Simulation summary

| compound | case | functional | remark | result |
|---|---|---|---|---|
| amorphous multicomponent oxide with In, Ga and Zn cations in a mole ratio of 2:2:1 | Ga atom (bonded to 5 O at 1.87 to 2.08 Å), pristine, quenched model 1 | r²SCAN with semicore states | such values missed their lab check; a learned potential made the glass | ⁷¹Ga quadrupolar coupling constant C_Q 12.9 MHz |
| amorphous In-Ga-O with In:Ga = 1:5 | Ga atom (bonded to 5 O; 2.83 Å from the defect) at interstitial H (charge -1; as H on metal; nearest metals Ga at 1.5 Å, Ga at 2.8 Å, Ga at 3.1 Å, Ga at 3.3 Å and In at 3.4 Å) | HSE06 on r²SCAN geometries | such values missed their lab check; a learned potential made the glass; usually not the lowest form at this charge | ⁷¹Ga quadrupolar coupling constant C_Q 14.1 MHz |
| amorphous multicomponent oxide with In, Ga and Zn cations in a mole ratio of 1:3:2 | Ga atom (bonded to 4 O; 4.00 Å from the defect) at interstitial H (charge -1; as a hydroxyl; nearest metals Ga at 2.4 Å, Zn at 2.6 Å, In at 2.9 Å, Zn at 3.0 Å and Zn at 3.0 Å) | r2SCAN | such values missed their lab check; a learned potential made the glass; metals trap two of the electrons, and in HSE06 such forms are almost never as stable as charge +1; includes a lasting rearrangement of the glass | ⁷¹Ga quadrupolar coupling constant C_Q -11.0 MHz; asymmetry parameter of the nuclear quadrupole interaction 0.28 |
| amorphous multicomponent oxide with In, Ga and Zn cations in a mole ratio of 3:1:1 | Ga atom (with a share of the trapped electrons; neighbours O at 1.87, 1.90 and 1.91 Å; nearest metal In at 2.73 Å; 1.7 Å from the defect) at an O vacancy (charge 0; the missing O was bonded to 2 In, 1 Ga and 1 Zn; nearest metals In at 1.4 Å, Ga at 1.7 Å, Zn at 2.5 Å, In at 2.5 Å and In at 3.7 Å) | HSE06 on r²SCAN geometries | such values missed their lab check; a learned potential made the glass | ⁷¹Ga quadrupolar coupling constant C_Q 12.0 MHz; asymmetry parameter of the nuclear quadrupole interaction 0.63 |
| amorphous In-Ga-Zn oxide (In:Ga:Zn = 1:2:1) | Ga atom (bonded to 4 O; 3.85 Å from the defect) at an O vacancy (charge 0; the missing O was bonded to 3 In and 1 Ga; nearest metals In at 1.3 Å, Ga at 2.0 Å, In at 2.4 Å, In at 2.5 Å and Zn at 3.1 Å) | HSE06 on r²SCAN geometries | such values missed their lab check; a learned potential made the glass | ⁷¹Ga quadrupolar coupling constant C_Q 13.6 MHz |
| amorphous Ga-Zn-O with Ga:Zn = 5:1 | Ga atom (bonded to 4 O; to 5 O without the defect; 2.20 Å from the defect) at an O vacancy holding one H (charge +1; as H on metal; the missing O was bonded to 3 Ga; nearest metals Ga at 1.7 Å, Ga at 1.8 Å, Ga at 2.2 Å, Ga at 3.5 Å and Ga at 3.5 Å) | r2SCAN | such values missed their lab check; a learned potential made the glass | ⁷¹Ga quadrupolar coupling constant C_Q 24.6 MHz; asymmetry parameter of the nuclear quadrupole interaction 0.63 |
| amorphous multicomponent oxide with In, Ga and Zn cations in a mole ratio of 3:1:2 | Ga atom (bonded to 4 O at 1.79 to 1.95 Å), pristine, quenched model 4 | r²SCAN with semicore states | such values missed their lab check; a learned potential made the glass | ⁷¹Ga quadrupolar coupling constant C_Q 26.4 MHz |
| InGaZnO$_{4}$ in a low-density amorphous state at 5.53 g/cm³ | Ga atom (neighbours O at 1.83, 1.84, 1.85 and 1.88 Å; nearest metal Ga at 3.06 Å; 2.33 Å from the defect) at interstitial H (charge +1; as a hydroxyl; nearest metals Ga at 2.3 Å, In at 2.8 Å, In at 2.9 Å, In at 3.2 Å and In at 3.3 Å) | HSE06 on r²SCAN geometries | such values missed their lab check; a learned potential made the glass | ⁷¹Ga quadrupolar coupling constant C_Q 9.2 MHz; asymmetry parameter of the nuclear quadrupole interaction 0.39 |
| amorphous Ga-Zn-O with Ga:Zn = 1:1 | Ga atom (bonded to 4 O; 2.70 Å from the defect) at an O vacancy (charge +2; the missing O was bonded to 2 Ga and 1 Zn; nearest metals Zn at 2.7 Å, Ga at 2.7 Å, Ga at 3.1 Å, Zn at 3.7 Å and Ga at 3.8 Å) | r2SCAN | such values missed their lab check; a learned potential made the glass; the sign means little, as η is near 1 | ⁷¹Ga quadrupolar coupling constant C_Q 21.4 MHz; asymmetry parameter of the nuclear quadrupole interaction 0.96 |
| amorphous multicomponent oxide with In, Ga and Zn cations in a mole ratio of 1:4:1 | Ga atom (bonded to 5 O at 1.87 to 2.02 Å), pristine, quenched model 1 | LAK on r²SCAN geometries | such values missed their lab check; a learned potential made the glass | ⁷¹Ga quadrupolar coupling constant C_Q 14.4 MHz |
| amorphous Ga-Zn-O with Ga:Zn = 1:2 | Ga atom (neighbours O at 1.81, 1.84, 1.86 and 1.88 Å; nearest metal Zn at 2.79 Å; 2.88 Å from the defect) at an O vacancy (charge +2; the missing O was bonded to 2 Ga and 2 Zn; nearest metals Zn at 1.6 Å, Zn at 2.1 Å, Ga at 2.4 Å, Ga at 2.9 Å and Zn at 3.1 Å) | LAK on r²SCAN geometries | such values missed their lab check; a learned potential made the glass; includes a lasting rearrangement of the glass | ⁷¹Ga quadrupolar coupling constant C_Q 14.8 MHz; asymmetry parameter of the nuclear quadrupole interaction 0.69 |
| a-Ga$_{2}$O$_{3}$ | Ga atom (bonded to 4 O at 1.83 to 1.89 Å) (the higher in coupling of 2 such), pristine, quenched model 2 | HSE06 on r²SCAN geometries | such values missed their lab check; a learned potential made the glass | ⁷¹Ga quadrupolar coupling constant C_Q 18.8 MHz |
| amorphous In-Ga-O with In:Ga = 1:1 | Ga atom (bonded to 4 O; 3.94 Å from the defect) at an O vacancy (charge 0; the missing O was bonded to 1 In and 2 Ga; nearest metals Ga at 1.5 Å, Ga at 1.6 Å, In at 2.3 Å, In at 3.5 Å and Ga at 3.6 Å) | HSE06 on r²SCAN geometries | such values missed their lab check; a learned potential made the glass; includes a lasting rearrangement of the glass; the sign means little, as η is near 1 | ⁷¹Ga quadrupolar coupling constant C_Q 7.0 MHz |
| amorphous multicomponent oxide with In, Ga and Zn cations in a mole ratio of 2:3:1 | Ga atom (bonded to 5 O at 1.86 to 2.04 Å), pristine, quenched model 2 | HSE06 on r²SCAN geometries | such values missed their lab check; a learned potential made the glass | ⁷¹Ga quadrupolar coupling constant C_Q 15.8 MHz |
| amorphous In-Ga-Zn oxide (In:Ga:Zn = 1:1:2) | Ga atom (bonded to 4 O at 1.84 to 1.91 Å), defect-free, quenched sample 3 | r2SCAN | such values missed their lab check; a learned potential made the glass; the sign means little, as η is near 1 | ⁷¹Ga quadrupolar coupling constant C_Q -11.4 MHz; asymmetry parameter of the nuclear quadrupole interaction 0.97 |
| amorphous multicomponent oxide with In, Ga and Zn cations in a mole ratio of 4:1:1 | Ga atom (bonded to 4 O at 1.81 to 1.88 Å) (the lower in coupling of 2 such), pristine, quenched model 2 | LAK on r²SCAN geometries | such values missed their lab check; a learned potential made the glass | ⁷¹Ga quadrupolar coupling constant C_Q 14.2 MHz |
| amorphous In-Ga oxide (In:Ga = 1:2) | Ga atom (bonded to 4 O; 3.37 Å from the defect) at an O vacancy (charge +2; the missing O was bonded to 2 In and 1 Ga; nearest metals Ga at 2.1 Å, In at 2.4 Å, In at 2.7 Å, Ga at 3.0 Å and Ga at 3.4 Å) | HSE06 on r²SCAN geometries | such values missed their lab check; a learned potential made the glass; the sign means little, as η is near 1 | ⁷¹Ga quadrupolar coupling constant C_Q -12.3 MHz |
| amorphous In-Ga-Zn oxide (In:Ga:Zn = 1:1:4) | Ga atom (bonded to 4 O at 1.79 to 1.89 Å), defect-free, quenched sample 3 | r2SCAN | such values missed their lab check; a learned potential made the glass; the sign means little, as η is near 1 | ⁷¹Ga quadrupolar coupling constant C_Q 11.0 MHz; asymmetry parameter of the nuclear quadrupole interaction 0.96 |
| amorphous In-Ga-O with In:Ga = 2:1 | Ga atom (bonded to 4 O at 1.84 to 1.95 Å), pristine, quenched model 2 | LAK on r²SCAN geometries | such values missed their lab check; a learned potential made the glass | ⁷¹Ga quadrupolar coupling constant C_Q 26.9 MHz |
| amorphous In-Ga-O with In:Ga = 3:1 | Ga atom (bonded to 5 O at 1.85 to 2.07 Å), pristine, quenched model 1 | HSE06 on r²SCAN geometries | such values missed their lab check; a learned potential made the glass | ⁷¹Ga quadrupolar coupling constant C_Q -17.2 MHz |